Computed values

Compound, Case, Theory, Length of its Br-Si bond to the surface (before the kick) [Å], Bader charge of the kicked Br (before the kick) [e]
Br/Si(100) at a coverage of 1.7 nm⁻² (substrate initially bare with p(2×2) buckled dimers), "recoil ejection of Br from the surface, kick along the outward normal to the Br atom, which has 1 Br-Si bond to the surface and is outermost, 1.18 nm² cell at 0 K", DFT-r2SCAN, 2.24, -0.67